rhombohedral AlF$_{6}$Na$_{2}$Tl (R3); r2SCAN shifted to the HSE06 gap; refractive index at long wavelengths: 1.51; electronic permittivity: 2.29; refractive index at 589 nm: 1.53; birefringence at long wavelengths: 0.003; birefringence at 589 nm: 0.001; Abbe number: 44
AuAlAt4 (I-4); r2SCAN+rVV10 shifted to the HSE06 gap; refractive index at long wavelengths: 2.39; electronic permittivity: 5.74; refractive index at 589 nm: 2.63; birefringence at long wavelengths: 0.023; birefringence at 589 nm: 0.027; onset of direct absorption at 1 per μm: 2.31 eV
orthorhombic HMnO$_{2}$ (Pnma); r2SCAN+U shifted to the HSE06 gap; refractive index at long wavelengths: 2.05; electronic permittivity: 4.20; refractive index at 589 nm: 2.13; birefringence at long wavelengths: 0.315; birefringence at 589 nm: 0.358; Abbe number: 16; vs observed: HMnO2 (manganite, P21/c): refractive index = 2.24 (at 589 nm, anisotropic crystal), size of the birefringence = 0.29 (single crystal, at 589 nm)